DFT results

Q: What does DFT-HSE06 give for Si_2O≡Si dangling bond near the interface in Si(001)/SiO2/HfO2 (0.6 Å into the Si from interface 1, the upper (001) face of Si against SiO2, total charge +1, reaction: Si-H → bare Si + H in a nearby bond) (remark: one path at one site in one model; this method missed its lab check)?
A: The energy of the transition state relative to the neutral passivated site alone and a hole at the valence edge of Si is 2.42 eV.